{"compound": "CoRh₃Se₈", "space_group": "No. 166", "method": "rVV10", "volume [Å³/atom]": 21.2}
{"compound": "Zr2S2SeTe", "space_group": "P3m1", "method": "rVV10", "remark": "without LO-TO splitting", "highest zone-center phonon frequency [cm-1]": 304}
{"compound": "Al₂CO", "space_group": "No. 166", "system": "+1% biaxial strain in the (11-20) plane", "method": "DFT (PBEsol)", "energy relative to the unstrained cell [meV/atom]": 2.581, "mean in-plane stress, positive in tension [GPa]": 4.077}
{"compound": "ZrMn₂O₆", "space_group": "No. 162", "method": "r2SCAN+rVV10", "remark": "not the ground state", "hole mass (harmonic mean over directions) [m_e]": 1.593, "largest spin moment on one atom [μB]": 2.602}
{"compound": "TiRh₄Zn₂Ge", "space_group": "No. 123", "method": "DFT (PBEsol)", "bulk modulus [GPa]": 218}
{"compound": "Pb₂TeBr₂", "space_group": "No. 166", "method": "HISS", "theoretical smallest direct gap [eV]": 2.400}
{"compound": "ScAu₃Al₂", "space_group": "No. 123", "method": "OFR2", "volume [Å³/atom]": 16.9}
{"compound": "VP", "space_group": "No. 109", "method": "DFT (PBEsol)", "remark": "without LO-TO splitting", "highest zone-center phonon frequency [cm-1]": 410}